Simulation summary

The (11-20) surface of Si2CGe (R3m) (6.7 Å film) was studied in GGA-PBE, where its work function equals 4.48 eV.